Simulation summary

compound, symmetry, system, theory, remark, theoretical energy band gap [eV], measured
Ga6PdCa, P4/mmm, -, MS-PBEl, doubtful: the cell isn't fully relaxed, 0.0, -
Ga2InBP4, R3m, "+1% biaxial strain in the (0001) plane, other dimensions held", HISS, -, 1.2, -
Sr4N2Se, Cmcm, -, r2SCAN+rVV10, -, 0.7, -
α-GeTe, R3m, -, DFT (LDA), -, 0.4, "optical gap 0.8 eV (crystalline, approximate absorption edge, probably Burstein-shifted above the true gap)"